- alpha-Cr2Ti, point defect Ca_{Cr}, 1-in-16 replacement: HSE06 substitution energy 5.28 eV
- Ca4SeTe3 (space group Cmmm), point defect P_{Te} (site 2 of 2), 8.33% P doping: r2SCAN+rVV10 theoretical largest Eg near the Fermi energy 1.810 eV, theoretical HOMO-LUMO energy gap ΔEHL 0.000 eV
- CoPdP (cobalt palladium phosphide) (space group P4/nmm), (100)-oriented surface, 5.3 Å thick: optB88-vdW (remark: doubtful: it includes the strain energy of another functional's geometry) specific surface energy 1.88 J m-2
- intermetallic Pt3NiCuAl7 (space group Amm2), point defect V_{Al}^0 (site 2 of 5), supercell of 24 atoms: HSE06 density of electronic states g(E) within roughly 0.4 eV on either side of the Fermi level 0.334 states/eV per atom
- intermetallic CoIn5 (space group I4/mcm), (100)-oriented surface, 10.4 Å thick: PBEsol density of electronic states g(E) within roughly 0.4 eV on either side of the Fermi level 0.646 states/eV per atom
- AsCrSe (space group P2_13): TASK largest local magnetic moment (spin contribution) 3.430 Bohr magnetons
- intermetallic Y3CoAl3Sn2 (space group P-62m), (10-10)-oriented surface, 6.2 Å thick: LDA work function Φ 3.92 eV
- Bi4STe5 (space group P1), Cd substituting for Bi (site 4 of 4), 1 in 12: rVV10 substitution energy 0.38 eV
- Ba2TiMoO6 (barium titanium molybdenum oxide) (space group I4/mmm), point defect B_{i}^0, 30-atom cell, chemical potentials of the pure elements: r2SCAN E_form 6.78 eV
- barium titanium oxide (space group C2/c), (010)-oriented surface, 10.8 Å thick: LDA electron affinity 1.56 eV [measured: BaTiO3 (phase not stated): electron affinity 3.82 eV (conduction band minimum relative to vacuum)]
- Mg2HgSe3 (space group Cc): PBEsol min. optical phonon freq. at Γ (imag. as negative) 27.63 cm^-1
- MgGa2Se4 (space group P-42m): PBEsol C44 21.99 GPa, Voigt-Reuss-Hill Poisson ratio ν_VRH 0.292, longitudinal sound speed in the polycrystalline material 3.816 km s⁻¹, speed of sound (shear waves, polycrystal) 2.069 km s⁻¹, elastic Debye temperature θD 235.6 K
- intermetallic Ir7Ga (space group Fm-3m), point defect Ni_{Ir} (next to 12 Ir), 14.3% Ni doping: mBEEF density of electronic states g(E) within roughly 0.4 eV on either side of the Fermi level 1.126 states/eV per atom
- ScNi6Ge4 (scandium nickel germanide) (space group P-6m2), point defect In_{Ge} (9-fold site), 1-in-12 replacement: HSE06 (remark: doubtful: it includes the strain energy of another functional's geometry) substitution energy 1.40 eV
- BCaCo4Ga3Sr (space group C2): AM05 (remark: doubtful: it includes the strain energy of another functional's geometry) formation energy -0.20 eV per atom
- CaPdO3 (calcium palladium oxide) (space group P6_322): PBEsol+DMFT largest lasting magnetic moment of any d shell in the paramagnetic regime 0.000 Bohr magnetons, largest instantaneous d-shell magnetic moment 1.103 Bohr magnetons
- NiV2F12 (nickel vanadium fluoride) (space group P-1), point defect v_{V}^0, supercell of 45 atoms: r2SCAN+rVV10 (remark: doubtful: the run may have ended in a false, metastable or unconverged electronic or spin state) total spin moment per cell 11 Bohr magnetons
- HgTl2SnI4 (space group C2/m), neutral He interstitial, 24-atom cell: HSE06 theoretical largest Eg near the Fermi energy 2.094 eV, theoretical HOMO-LUMO energy gap ΔEHL 2.094 eV
- AlGa2NP2 (space group Cm), point defect Ga_{i}^0, supercell of 36 atoms: PBEsol max. displacement of host atoms 1.630 angstrom
- Mg3S2Te (space group Cm): HSE06 hole effective mass (harmonic mean over directions) 0.624 m0
- Br2CdI2Pb (space group C2/m), nanosheet, 3L: r2SCAN+D3(BJ) (remark: doubtful) hole effective mass (harmonic mean over directions) 0.728 m0
- iron tetranitride (space group P-1), (110)-oriented surface, 7.1 Å thick: HSEsol largest local magnetic moment (spin contribution) 2.986 Bohr magnetons
- TiPt2Al (space group P4/mmm), (110) surface, 8.0 Å film: HSE06 theoretical energy band gap 0.00 eV
- intermetallic Zr5Rh2Pt (space group Fmmm), point defect Ag_{Rh}, 1-in-8 replacement: SOGGA11 (remark: doubtful: it includes the strain energy of another functional's geometry) substitution energy 1.95 eV
- intermetallic Pt4Cu (space group R-3m): BEEF-vdW (remark: doubtful: it includes the strain energy of another functional's geometry) formation energy -0.04 eV per atom
- Al2PAs (space group R-3m): r2SCAN+D4 formation energy -0.33 eV per atom
- intermetallic MgLaNiAl, slab model of the (110) surface, film thickness ~8 Å, plane indexed on the ordered lattice, In replacing the outermost Al atoms: r2SCAN work function Φ 4.07 eV
- SnHgS2 (tin mercury sulfide) (space group P-1), (001)-oriented surface, 9.2 Å thick: LDA theoretical Eg^dir 0.743 eV
- Ba3Sr3Sn2Te8 (space group Pm): HSE06 average distance between Ba and its 6 nearest neighbours 3.418 angstrom, average distance between Sr and its 6 nearest neighbours 3.407 angstrom
- YRuO4 (yttrium ruthenium oxide) (space group P2_1/c), (001)-oriented surface, 7.2 Å thick: HISS+SOC VBM depth below vacuum 5.98 eV
- Ba2AuSb (space group P4/mmm), Sr substituting for Ba, 1 in 16: HSE06 substitution energy 0.16 eV
- ScAs, (001) film, about 14 Å thick: r2SCAN+SOC work function Φ 4.34 eV